Computed values

crystal, system, method, remark, result
reaction AlHCl2* → AlHCl* + Cl* on Al-terminated D023-ZrAl3(110), -, RPBE//rev-vdW-DF2, -, transition-state energy relative to the adsorbed reactant 0.25 eV; ETS − E(gas-phase reactant) -1.24 eV
silicon (100) surface in the 2×1 reconstruction with one hydrogen atom bonded to each dimer atom, "O atom (in NO; bonded to N) of reacted NO (inserted into a surface Si-Si bond), adsorption density 0.85 nm⁻²", HSE06 ΔSCF on r2SCAN+rVV10 geometries, "not checked against measurements; other products may be lower; less sure, as electrons probably drifted into a level that the hole pulls down; about the mean of a spin-split line", ΔBE(O 1s) vs. gas-phase H2O (reference O bonded to 2 H) -4.94 eV
α-Al2O3(0001) slab with a fluorinated surface holding 10.2 F per nm², "reaction Al(Me2amd)2* + F* + H(Me2amd)(g) → Al(Me2amd)3* + HF(g) (Me2amd = N,N'-dimethylacetamidinate) at a top Al atom (originally bonded to 3 F and 3 O), with surface reconstruction, 1.37 nm² surface cell", rev-vdW-DF2//r2SCAN+rVV10, "not checked against measurements; a state may be metastable; the surface has many rebuilt forms, and lower ones may exist", energy change on ligand uptake 1.24 eV
HfBr4* → HfBr3* + Br* on Hf/N-terminated HfN(100), -, harmonic transition-state theory on rev-vdW-DF2, this method missed its lab check on barriers, "log10 kf(200 °C) in s⁻¹ 2.5; log10 kf(300 °C) in s⁻¹ 4.3; log10 kf(400 °C) in s⁻¹ 5.6; log10 of the site-normalized backward rate constant in s⁻¹ at unit coverages, 300 °C 9.4; log10 of the reaction probability per gas-surface collision at 300 °C 0.0"